Simulation summary

According to SCAN+rVV10, VHfTaO<sub>6</sub> (P4<sub>2</sub>nm) has a magnetic moment of 0.22 μ_B/atom. At the r²SCAN level, Ta<sub>3</sub>MoO<sub>8</sub> (I4/mmm) (remark: doubtful) shows a magnetic moment of 0.42 μ_B/atom. At the HSE level, MoPt<sub>3</sub>S<sub>8</sub> (C2/m) (remark: not the ground state) shows a magnetic moment of 0.17 μ_B/atom. At the GGA-PBEsol level, NpAsS (P4/nmm) shows a magnetic moment of 1.19 μ_B/atom. According to N12, BaRhSO<sub>6</sub> (P312) ([0001]–[11-20] shear strain: +2.25%) has a magnetic moment of 0.11 μ_B/atom. At the DFT-LDA level, Fe<sub>6</sub>BSi<sub>2</sub> (P-62m) (biaxial ε<sub>∥</sub> = +3%, (0001) plane) shows a magnetic moment of 1.30 μ_B/atom. According to GGA-PBEsol, UNi<sub>2</sub>Ge<sub>2</sub> (I4/mmm) has a magnetic moment of 0.00 μ_B/atom. According to GGA-PBEsol, MgFePd6 (Cmcm) has a magnetic moment of 0.55 μ_B/atom. According to HSE, UPd2Si2 (I4/mmm, no. 139) (biaxial ε∥ = +3.6%, (001) plane) has a magnetic moment of 0.00 μ_B/atom. According to DFT-LDA, MnTe2 (Cmce) (+1.6% biaxial strain in the (001) plane) has a magnetic moment of 0.77 μ_B/atom. According to WC, Ni2In-type MnFeGe (P6<sub>3</sub>/mmc) has a magnetic moment of 1.32 μ_B/atom. According to TASK, LiLu<sub>2</sub>RuO<sub>6</sub> (C2/m) (fixed LiLa<sub>2</sub>RuO<sub>6</sub> cell) has a magnetic moment of 0.30 μ_B/atom. At the r²SCAN level, TiZrVTe<sub>6</sub> (Cm) (biaxial ε<sub>∥</sub> = -0.8%, (001) plane) shows a magnetic moment of 0.20 μ_B/atom. According to GGA-PBEsol, Co<sub>2</sub>InGe (Fm-3m) has a magnetic moment of 0.33 μ_B/atom. According to MS0, CoAgRu<sub>6</sub> (P2/m) has a magnetic moment of 0.25 μ_B/atom. At the GGA-PBEsol level, Zr<sub>3</sub>CrAl<sub>2</sub>C<sub>2</sub> (P-3m1) (fixed Zr<sub>3</sub>NbAl<sub>2</sub>C<sub>2</sub> cell) shows a magnetic moment of 0.02 μ_B/atom.